Computed values

transition-state theory on optB88-vdW//r²SCAN+rVV10 gives the reaction [C2H3O2]* + HfCp2Me2 → Me* + [C2H3O2]Hf(C5H5)2Me (HfCp2Me2 = bis(cyclopentadienyl)dimethylhafnium) at a full inhibitor layer of acetic acid (bound by AcOH + OH* → C2H3O2* + H2O; 3.4 per nm²) on amorphous SiO2 with 4.1 OH per 100 Å² of surface (in-plane cell area 1.45 nm², pressure of the gas 10 Pa) (remark: not checked against measurements; a higher saddle may lie on the way; an unconfirmed saddle; one patch of a glass that a learned potential made; the separated products may be too high; the slab has a lower form; with estimated vibrations) a log10 of the net rate per site in s⁻¹ at 150 °C, ignoring competing reactions of -4.4, a log10 of the net rate per site in s⁻¹ at 250 °C, ignoring competing reactions of -4.0 and a log10 of the net rate per site in s⁻¹ at 350 °C, ignoring competing reactions of -3.6. transition-state theory on optB88-vdW//r²SCAN+rVV10 gives the reaction Ru(PhEt)(Et-chd) → Ru(PhEt)* + Et-chd* (Ru(PhEt)(Et-chd) = (1-ethyl-1,4-cyclohexadiene)(ethylbenzene)ruthenium) at a full inhibitor layer of 3-hexyne (bound by hexyne → C6H9* + ½ H2; 3.2 per nm²), less one molecule per cell, on clean Ru(0001) (in-plane cell area 1.57 nm², pressure of the gas 10 Pa) (remark: not checked against measurements; from a constrained structure, not a true saddle; the final products' energy is unknown; with estimated vibrations) a log10 of the net rate per site in s⁻¹ at 150 °C, ignoring competing reactions of -47.7, a log10 of the net rate per site in s⁻¹ at 250 °C, ignoring competing reactions of -38.7 and a log10 of the net rate per site in s⁻¹ at 350 °C, ignoring competing reactions of -32.5. transition-state theory on ωB97M-V//r²SCAN+rVV10 predicts that the reaction [C2H4S2]H* + MoO2Cl2 → [C2H4S2]MoO2Cl* + HCl at a full inhibitor layer of 1,2-ethanedithiol (bound by ethanedithiol + NH2* → C2H5S2* + NH3; 3.4 per nm²), less one molecule per cell, on amorphous Si3N4 with surface densities of 4.3 NH2 and 4.3 NH per nm² (in-plane cell area 1.16 nm², pressure of the gas 10 Pa) (remark: not checked against measurements; its edge-sharing tetrahedra may be unusually reactive; one patch of a glass that a learned potential made; the reference layer relaxed to a lower form; the slab has a lower form; with estimated vibrations) has a log10 of the net rate per site in s⁻¹ at 250 °C, ignoring competing reactions of -2.9, a log10 of the net rate per site in s⁻¹ at 400 °C, ignoring competing reactions of -2.4 and a log10 of the net rate per site in s⁻¹ at 550 °C, ignoring competing reactions of -2.1. transition-state theory on HSE06-D3(BJ)//r²SCAN+rVV10 gives the reaction O-H* + Ru(tmm)(CO)3 → O-Ru(CO)3(tmm·H)* (Ru(tmm)(CO)3 = tricarbonyl(trimethylenemethane)ruthenium) at a full inhibitor layer of butylphosphonic acid (bound by BuPO3H2 + OH* → PC4H10O3* + H2O; 5.4 per nm²), less one molecule per cell, on amorphous Al2O3 with 7.2 OH per nm² (1.11 nm² cell, gas at 10 Pa) (remark: not checked against measurements; from a constrained structure, not a true saddle; one patch of a glass that a learned potential made; the final products' energy is unknown; the reference layer relaxed to a lower form; the slab has a lower form; with estimated vibrations) a log10 of the net rate per site in s⁻¹ at 150 °C, ignoring competing reactions of -82.0, a log10 of the net rate per site in s⁻¹ at 250 °C, ignoring competing reactions of -66.7 and a log10 of the net rate per site in s⁻¹ at 350 °C, ignoring competing reactions of -56.2. transition-state theory on optB88-vdW//r²SCAN+rVV10 gives the reaction HfCp(NMe2)3 → C11H22HfN3* + H* (by C-H scission; HfCp(NMe2)3 = (cyclopentadienyl)tris(dimethylamido)hafnium) at a full inhibitor layer of octylphosphonic acid (bound by OctPO3H2 → PC8H18O3* + ½ H2; 5.4 per nm²), less one molecule per cell, on bare W(110) (1.48 nm² cell, gas at 10 Pa) (remark: not checked against measurements; a surface atom is drawn up, over an unknown barrier; from a constrained structure, not a true saddle; the final products' energy is unknown; the reference layer relaxed to a lower form; with estimated vibrations) a log10 of the net rate per site in s⁻¹ at 150 °C, ignoring competing reactions of -96.1, a log10 of the net rate per site in s⁻¹ at 250 °C, ignoring competing reactions of -79.1 and a log10 of the net rate per site in s⁻¹ at 350 °C, ignoring competing reactions of -67.5. transition-state theory on optB88-vdW//r²SCAN+rVV10 predicts that the reaction Ru(EtCp)2 → C14H17Ru* + H* (by C-H scission; Ru(EtCp)2 = bis(ethylcyclopentadienyl)ruthenium) at a full inhibitor layer of pivalic acid (bound by tBuCOOH → C5H9O2* + ½ H2; 3.4 per nm²), less one molecule per cell, on clean Cu(111) (in-plane cell area 1.48 nm², pressure of the gas 10 Pa) (remark: not checked against measurements; assumes that the H is carried off; the inhibitors move aside, over an unknown barrier; with estimated vibrations) has a log10 of the net rate per site in s⁻¹ at 150 °C, ignoring competing reactions of -4.5, a log10 of the net rate per site in s⁻¹ at 250 °C, ignoring competing reactions of -3.8 and a log10 of the net rate per site in s⁻¹ at 350 °C, ignoring competing reactions of -3.2.